Simulation summary

M06-2X gives AlBiTe (space group Pnma, #62) (with the lattice vectors of InBiTe) a calculated direct gap Eg,dir of 3.150 eV.